Calculations on orthorhombic VWC in Pna2$_{1}$, orthorhombic with PBE yield a DOS within ~0.4 eV of E$_{F}$ of 0.538 states/eV per atom.
With vdW-DF, we obtain for RbAu4Tl6 in P-6m2 (remark: doubtful) a DOS within ~0.4 eV of E$_{F}$ of 0.379 states/eV per atom.